Simulation summary

Within DFT-HSE06, Mn3Ir (Pm-3m) is found to have an average DOS within approximately ±0.2 eV of the Fermi level of 0.309 states/eV per atom, a spin polarization around the Fermi energy of -33.68 % and a largest single-site spin moment (m_max) of 4.321 Bohr magnetons. Experiment gives it an ordered moment of 2.6 μB (L12 (AuCu3 type), for Mn).

Ag3Al (Cmmm) was studied in optPBE-vdW, where its lowest ω_opt(Γ) (< 0 if imaginary) equals 21.86 cm-1.

MgInAlO4 (R3m) (uniaxial [0001] strain of -1%) was studied in DFT-r2SCAN, where its strain energy E_s equals 0.834 meV/atom and its uniaxial normal stress (compression negative) equals -2.166 GPa.

Within DFT-r2SCAN, VMn2Ga (P4/mmm) (remark: doubtful) is found to have a calculated E_gap of 0.00 eV.

BeZnTe2 (Pmn21) was studied in GW (G₀W₀@r²SCAN), where its calculated E_gap equals 2.85 eV.

Within DFT-r2SCAN, A15 Nb3Sn (Pm-3n) (+0.8% uniaxial strain along [001]) is found to have a calculated E_gap of 0.00 eV. Experiment gives unstrained Nb3Sn (A15, Pm-3n) a band gap of 0 eV (a metal, no gap).

BaSc2Ag3 (P4/mmm) was studied in vdW-DF2, where its V/N equals 25.5 Å³/atom.

SrPdGa (P-6m2) was studied in vdW-DF3-opt1 (remark: doubtful), where its mean Fermi velocity ⟨v_F⟩ equals 5.251 10⁵ m/s.

ZrS2 (P63mc) (+3.6% uniaxial strain along [0001], other dimensions held) was studied in HSE06+D3, where its calculated E_gap equals 1.98 eV. Experiment gives unstrained ZrS2 (P-3m1) a band gap of 1.82 eV.

Within PBEsol+D3(BJ), Ba2ZnNAs (P21/m) (remark: doubtful) is found to have a m_h* (harmonic average over directions) of 0.234 m_e.

Within MACE-MPA-0 (machine-learned potential), InAl4P5 (Imm2) is found to have a formation energy from the elements of -0.54 eV per atom.

Within DFT (LDA), Pb2Cd2S3Te (Cm) (uniaxial [010] strain of +0.8%) (remark: doubtful: it relaxed to a cell whose proportions differ from the given one's by over 8%) is found to have a strain energy E_s of 0.319 meV/atom and a uniaxial normal stress (compression negative) of 0.534 GPa.

Within DFT-r2SCAN, Rh5Pd (P4/mmm) is found to have an average DOS within approximately ±0.2 eV of the Fermi level of 1.410 states/eV per atom, a Drude plasma energy ħω_p averaged over directions of 7.818 eV, a basal-plane Drude plasma energy ħω_p of 8.091 eV, a ħω_p,c of 7.240 eV, a ⟨ρλ⟩ (orientational average) of 4.161 10⁻¹⁶ Ω m² and a product of resistivity and electron mean free path in the ab plane of 3.832 10⁻¹⁶ Ω m².

MgScNO (P4/mmm) (+2.4% uniaxial strain along [001]) was studied in WC, where its V/N equals 10.7 Å³/atom.

Zn3Se2Te (Imm2) ((001) plane strained biaxially by -1.5%) was studied in DFT-PBEsol, where its strain energy E_s equals 2.605 meV/atom and its average in-plane stress (tensile positive) equals -1.173 GPa.

Within PET-OMat-S (machine-learned potential), tiemannite (HgSe) ((111) plane strained biaxially by -2%) is found to have a strain energy E_s of 6.142 meV/atom and an average in-plane stress (tensile positive) of -1.610 GPa.

Within DFT-HSE06, FePt2Ni (P4/mmm) (uniaxial [001] strain of -0.75%) is found to have a V/N of 13.7 Å³/atom.

Within AM05, LiCdBiF6 (P3) is found to have a m_h* (harmonic average over directions) of 1.679 m_e.

Within DFT-PBEsol, Bi2OTe2 (Cmc21) is found to have a calculated E_gap of 0.60 eV.

Within DFT-HSE06, FePbF6 (R-3) is found to have a net magnetization of 0.50 Bohr magnetons per atom.

AlBP2 (P3m1) (pressurized to 5 GPa) was studied in DFT-HSE06, where its calculated E_gap equals 1.10 eV.

Sb2Se2Te (R-3m) (-2% uniaxial strain along [11-20]) was studied in r²SCAN+D3(BJ), where its length of lattice vector a equals 4.109 angstrom, its c-axis length equals 29.72 angstrom, its theoretical density equals 6.146 g/cc, its mean NN distance equals 2.858 angstrom, its shortest bond length from Sb to its first coordination sphere equals 2.790 angstrom and its longest Sb bond length in the first coordination shell equals 3.138 angstrom. As measured, unstrained Sb2Se2Te (tetradymite type, R-3m) has a = 4.105 Å.

Within DFT-PBEsol, CsRb5Au4I2 (C2) is found to have a calculated E_gap of 2.76 eV.

Mg3Zr (P-6m2) was studied in DFT-HSE06, where its average DOS within approximately ±0.2 eV of the Fermi level equals 0.517 states/eV per atom and its mean Fermi velocity ⟨v_F⟩ equals 4.441 10⁵ m/s.

Within DFT-r2SCAN, Cd6Te5Se (P31m) is found to have a CBM effective mass of 0.10 m_e.

Within HSE06+BSE, SrTiP2O8 (C2/m) is found to have a lowest direct exciton binding energy of 1.169 eV, an optical gap (lowest bright exciton) of 3.394 eV and a n_BSE(589 nm) of 1.975.

Within DFT-PBEsol, ScTa2Al4 (I4/mmm) is found to have a V/N of 17.4 Å³/atom.

Within SevenNet-l3i5 (machine-learned potential), BaNiRhGe2 (I-4m2) (remark: doubtful: it relaxed to a cell whose proportions differ from the given one's by over 8%) is found to have a c44 of 22.65 GPa, a Poisson's ratio (Voigt–Reuss–Hill average) of 0.328, a polycrystalline longitudinal sound velocity of 3.235 km s⁻¹, a shear sound speed (polycrystalline) of 1.637 km s⁻¹ and a Θ_D (elastic) of 196.8 K.

Ni2B (I4/mcm) (pressurized to 8 GPa) was studied in PBEsol+DMFT, where its calculated E_gap equals 0.00 eV. Experimentally, Ni2B (I4/mcm) at ambient pressure has a band gap of 0 eV (metallic, no gap).

Within LAK, Cd2HgSeTe2 (Cm) is found to have a CBM effective mass of 0.06 m_e.

Within DFT-HSE06, PdNiSn (P4/nmm) is found to have an average DOS within approximately ±0.2 eV of the Fermi level of 0.169 states/eV per atom.

Within PBEsol on HSE06 bands+SOC, InAlN2 (Cm) is found to have a μ_n (directional avg., T = 300 K) of 858.7 cm²/(V s) and a directionally averaged hole mobility at 300 K of 57.53 cm²/(V s).